DFT results

ZnCr2Te4 in Fd-3m / r2SCAN+rVV10 / average DOS within approximately ±0.4 eV of the Fermi level 0.138 states/eV per atom / spin polarization near the Fermi level 74.13 % / maximum local spin moment 3.235 μ_B
Sr2MgIn7 in P-4m2, neutral interstitial C atom, 30-atom host supercell / BEEF-vdW / average DOS within approximately ±0.4 eV of the Fermi level 0.353 states/eV per atom
ScNbAs in P4/nmm, Hf substitutional on Sc, site fraction 1/8 / PBEsol / average DOS within approximately ±0.4 eV of the Fermi level 0.562 states/eV per atom
MgPt2Ga in I4/mmm, Cd substituting for Mg, 1 in 8 / HSE06 / average DOS within approximately ±0.4 eV of the Fermi level 0.199 states/eV per atom